Computed values

PBE+D2 predicts that MoGeSi (I4mm, #107) (remark: doubtful: it includes the strain energy of another functional's geometry) has a formation energy of -0.32 eV per atom.
DFT (LDA) predicts that Ni₆Cu₂AgIn₃ (P-6m2, #187) (remark: doubtful: it includes the strain energy of another functional's geometry) has a formation energy of 0.17 eV per atom.